CGeSi14 [P-42m]
functional: rSCAN
calculated band gap: 0.28 eV

YReOs2Si2 [Cmmm]
functional: LDA
calculated band gap: 0.00 eV

delta-HAlO2 [Pmn21], at 2.5 GPa
functional: GW (G0W0@PBE)
calculated band gap: 8.56 eV

Ge2BiSb3Te8 [Pm]
functional: rev-vdW-DF2
calculated band gap: 0.25 eV